{"compound": "Ni7Al", "space_group": "Fm-3m", "system": "(331) surface", "method": "r2SCAN meta-GGA", "surface energy [J/m2]": 2.38}
{"compound": "Ca2ScO3(112) surface", "space_group": "Immm, No. 71", "method": "r2SCAN meta-GGA", "surface energy [J/m2]": 0.84}
{"compound": "Sc2InN(10-11) surface", "space_group": "P6_3/mmc, No. 194", "method": "r2SCAN meta-GGA", "surface energy [J/m2]": 1.36}
{"compound": "Cd6GeTe8", "space_group": "Imm2", "system": "(100) surface", "method": "r2SCAN+rVV10", "surface energy [J/m2]": 0.24}
{"compound": "ScTi2Ru4Bi", "space_group": "I4/mmm", "system": "(312) surface", "method": "DFT (PBEsol)", "surface energy [J/m2]": 2.09}
{"compound": "Na2BaTe2", "space_group": "P-3m1", "system": "(01-11) surface", "method": "r2SCAN meta-GGA", "surface energy [J/m2]": 0.26}
{"compound": "CuReO4(110) surface", "space_group": "Cmcm, No. 63", "method": "r2SCAN+U+rVV10", "surface energy [J/m2]": 0.44}
{"compound": "B82 Ni2In(0001) surface", "system": "no spin", "method": "DFT (PBEsol)", "remark": "perhaps lowered by a distortion", "surface energy [J/m2]": 1.27}
{"compound": "Na2ZrSe2(0001) surface", "space_group": "P-3m1, No. 164", "method": "r2SCAN+rVV10", "surface energy [J/m2]": 0.35}
{"compound": "ordered In0.5Al0.5Sb(210) surface", "space_group": "Pna2_1, No. 33", "method": "r2SCAN+rVV10", "surface energy [J/m2]": 0.58}
{"compound": "NaYPd6B(110) surface", "space_group": "F-43m, No. 216", "method": "r2SCAN meta-GGA", "surface energy [J/m2]": 1.56}
{"compound": "Fe2Cr3O12(010) surface", "space_group": "P2_1/c, No. 14", "method": "r2SCAN+U+rVV10", "surface energy [J/m2]": 0.68}
{"compound": "AgCdVO4(121) surface", "space_group": "Pnma, No. 62", "method": "r2SCAN meta-GGA", "surface energy [J/m2]": 0.71}
{"compound": "Ac2MgHfS6(110) surface", "space_group": "P2_1/c, No. 14", "method": "r2SCAN+rVV10", "surface energy [J/m2]": 0.93}
{"compound": "Pd3Cu3Zn2Al4", "space_group": "P-3m1", "system": "(11-20) surface", "method": "r2SCAN meta-GGA", "surface energy [J/m2]": 1.32}
{"compound": "CsDyTe2", "space_group": "R-3m", "system": "(10-14) surface", "method": "r2SCAN meta-GGA", "surface energy [J/m2]": 0.26}
{"compound": "K2HfO3", "space_group": "Pnma", "system": "(011) surface", "method": "r2SCAN meta-GGA", "surface energy [J/m2]": 0.43}
{"compound": "Si39C41(110) surface", "space_group": "P-4, No. 81", "method": "r2SCAN meta-GGA", "remark": "may be polar", "surface energy [J/m2]": 3.65}
{"compound": "W3NiGa2C(110) surface", "space_group": "Fd-3m, No. 227", "system": "no spin", "method": "DFT (PBEsol)", "surface energy [J/m2]": 2.50}
{"compound": "tetragonal BaO2", "space_group": "I4/mmm", "system": "(001) surface", "method": "r2SCAN+U+rVV10", "surface energy [J/m2]": 0.49}
{"compound": "PbLa7GaAl7O24(121) surface", "space_group": "P1, No. 1", "method": "r2SCAN meta-GGA", "surface energy [J/m2]": 1.56}
{"compound": "Ag2MgGeTe4(001) surface", "space_group": "I-42m, No. 121", "method": "r2SCAN+rVV10", "remark": "may be polar", "surface energy [J/m2]": 0.80}
{"compound": "cubic BAs(311) surface", "space_group": "F-43m, No. 216", "method": "r2SCAN+rVV10", "remark": "may be polar", "surface energy [J/m2]": 2.14}
{"compound": "RaB2O4(100) surface", "space_group": "Pnnm, No. 58", "method": "r2SCAN+rVV10", "surface energy [J/m2]": 0.81}